Crystal, Space group, Case, Method, Remark, Result
GeSi7, No. 215, small electron polaron, r2SCAN, no self-trapped carrier was found, trapping energy 0.00 eV
MgBeO2, No. 33, small electron polaron, r2SCAN, no self-trapped carrier was found, trapping energy 0.00 eV
CaSi2O5, No. 2, small electron polaron, r2SCAN, -, trapping energy 0.50 eV; level depth from the CBM (E_CBM − E) 2.86 eV; lattice deformation energy 2.36 eV
C4H12CaO10, P-1, self-trapped hole, r²SCAN+rVV10, -, trapping energy 0.92 eV; Et − Ev 2.32 eV; lattice deformation energy 1.40 eV
LiTaF6 (lithium hexafluorotantalate), No. 148, small electron polaron, r2SCAN, -, trapping energy 1.37 eV; level depth from the CBM (E_CBM − E) 2.86 eV; lattice deformation energy 1.49 eV; hopping barrier 0.47 eV
Bi2Ti4O11, C2/c, self-trapped electron, r2SCAN, -, trapping energy 0.02 eV; level depth from the CBM (E_CBM − E) 0.62 eV; lattice deformation energy 0.60 eV
Li2Pt(IO3)6, No. 143, self-trapped hole polaron, r2SCAN, -, trapping energy 0.27 eV; Et − Ev 0.84 eV; lattice deformation energy 0.57 eV; hopping barrier 0.11 eV
δ-germanium disulfide, No. 142, self-trapped hole polaron, r²SCAN+rVV10, no self-trapped carrier was found, trapping energy 0.00 eV
BaCO3 (barium carbonate), No. 59, small electron polaron, r2SCAN, -, trapping energy 1.50 eV; level depth from the CBM (E_CBM − E) 3.90 eV; lattice deformation energy 2.40 eV; hopping barrier 0.78 eV
4H-silicon carbide, -, self-trapped hole polaron, r2SCAN, no self-trapped carrier was found, trapping energy 0.00 eV
HgCd3Cl8, No. 166, self-trapped hole polaron, r²SCAN+rVV10, -, trapping energy 0.43 eV; Et − Ev 1.18 eV; lattice deformation energy 0.75 eV
AgAlSiSe4, No. 82, small electron polaron, r²SCAN+rVV10, no self-trapped carrier was found, trapping energy 0.00 eV
Sc2Se3 (scandium(III) selenide), No. 12, small electron polaron, r2SCAN, no self-trapped carrier was found, trapping energy 0.00 eV
Hf3O3N2, No. 8, self-trapped hole polaron, r2SCAN, -, trapping energy 0.27 eV; Et − Ev 0.78 eV; lattice deformation energy 0.51 eV
Cu2CdSiSe3S, Cm, self-trapped hole, r2SCAN, no self-trapped carrier was found, trapping energy 0.00 eV
Rb3GePSe7, P-1, self-trapped hole, r²SCAN+rVV10, -, trapping energy 0.20 eV; Et − Ev 0.76 eV; lattice deformation energy 0.56 eV